1. Cl atom loss from gaseous BCl2(OSiH3) to form BCl(OSiH3): r²SCAN-D4//ωB97X-D3(BJ) (remark: not checked against measurements) BDE at 0 K 5.00 eV
2. gas-phase dissociation HfF(NMe2)3 → HfF(NMe2)2 + NMe2: B2GP-PLYP-D3(BJ)//ωB97X-D3(BJ) (remark: not checked against measurements) BDE at 0 K 4.17 eV
3. the gas-phase dissociation CH2ClI → CH2I + Cl: ωB97M-V//ωB97X-D3(BJ) (remark: not checked against measurements) BDE at 0 K 3.39 eV
4. the gas-phase dissociation B(CH2SiMe3)Cl2 → B(CH2SiMe3)Cl + Cl: ωB97M-V//ωB97X-D3(BJ) (remark: not checked against measurements) BDE at 0 K 5.31 eV
5. Rh(NH2)(OAc) + OAc dissociation channel of the isolated Rh(NH2)(OAc)2 molecule: PBE0-D3(BJ)//ωB97X-D3(BJ) (remark: not checked against measurements) BDE at 0 K 3.03 eV
6. (CH2SiH3)2 → CH2SiH3 + CH2SiH3 (gas phase), parent molecule: 1,4-disilabutane: ωB97M-V//ωB97X-D3(BJ) (remark: not checked against measurements) BDE at 0 K 3.54 eV
7. F atom loss from gaseous NiOF to form NiO: B2GP-PLYP-D3(BJ)//ωB97X-D3(BJ) (remark: not checked against measurements; the double hybrid and the other functionals disagree; spin-contaminated) BDE at 0 K 5.59 eV
8. gas-phase dissociation RhCp(CO)(PMe3) → RhCp(CO) + PMe3: PBE0-D3(BJ)//ωB97X-D3(BJ) (remark: not checked against measurements; a ground state's spin is unsure) BDE at 0 K 2.64 eV
9. the gas-phase dissociation Pd(CO)4 → Pd(CO)3 + CO: B2GP-PLYP-D3(BJ)//ωB97X-D3(BJ) (remark: not checked against measurements) BDE at 0 K 0.55 eV
10. gas-phase dissociation Ni(MeCp)H → Ni(MeCp) + H: PBE0-D3(BJ)//ωB97X-D3(BJ) (remark: not checked against measurements) BDE at 0 K 2.88 eV
11. gas-phase dissociation iPrNH2 → CH3CHNH2 + CH3, parent molecule: isopropylamine: B2GP-PLYP-D3(BJ)//ωB97X-D3(BJ) (remark: not checked against measurements) BDE at 0 K 3.37 eV
12. gas-phase dissociation Si(OMe) → Si + OCH3: ωB97M-V//ωB97X-D3(BJ) (remark: not checked against measurements) BDE at 0 K 4.54 eV
13. gas-phase atomization of ZnBr to Zn + Br: ωB97M-V//ωB97X-D3(BJ) (remark: not checked against measurements) BDE at 0 K 1.55 eV
14. gas-phase dissociation CHF=CF → CHF + CF, parent molecule: 1,2-difluorovinyl radical: B2GP-PLYP-D3(BJ)//ωB97X-D3(BJ) (remark: not checked against measurements) BDE at 0 K 4.49 eV
15. the gas-phase dissociation Zr(MeCp) → Zr + MeCp: ωB97M-V//ωB97X-D3(BJ) (remark: not checked against measurements; a ground state's spin is unsure; an atom's spin-orbit lowering may be too small) BDE at 0 K 3.88 eV
16. gas-phase dissociation MoMeF4 → MoMeF3 + F: ωB97M-V//ωB97X-D3(BJ) (remark: not checked against measurements) BDE at 0 K 4.06 eV
17. Br atom loss from gaseous SnBrI2 to form SnI2: B2GP-PLYP-D3(BJ)//ωB97X-D3(BJ) (remark: not checked against measurements) BDE at 0 K 1.55 eV
18. gas-phase dissociation Ir(MeCp)(C4H6) → Ir(MeCp) + 1,3-C4H6, ligand: butadiene: B2GP-PLYP-D3(BJ)//ωB97X-D3(BJ) (remark: not checked against measurements) BDE at 0 K 5.07 eV
19. ZrCl + NH2 dissociation channel of the isolated ZrCl(NH2) molecule: B2GP-PLYP-D3(BJ)//ωB97X-D3(BJ) (remark: not checked against measurements; a ground state's spin is unsure) BDE at 0 K 4.54 eV
20. gas-phase dissociation BMe3(OH2) → BMe3 + H2O: B2GP-PLYP-D3(BJ)//ωB97X-D3(BJ) (remark: not checked against measurements) BDE at 0 K 0.01 eV
21. the gas-phase dissociation GeMeBr → GeMe + Br: PBE0-D3(BJ)//ωB97X-D3(BJ) (remark: not checked against measurements) BDE at 0 K 3.60 eV
22. gas-phase dissociation Sb(OMe)3 → Sb(OMe)2 + OCH3: PBE0-D3(BJ)//ωB97X-D3(BJ) (remark: not checked against measurements) BDE at 0 K 3.04 eV
23. gas-phase dissociation ZrCl(OEt) → ZrCl + OEt: CCSD(T)//ωB97X-D3(BJ) (remark: not checked against measurements; a ground state's spin is unsure; a structure keeps a stray imaginary mode) BDE at 0 K 5.45 eV
24. the gas-phase dissociation SiS → Si + S: B2GP-PLYP-D3(BJ)//ωB97X-D3(BJ) (remark: not checked against measurements) BDE at 0 K 6.18 eV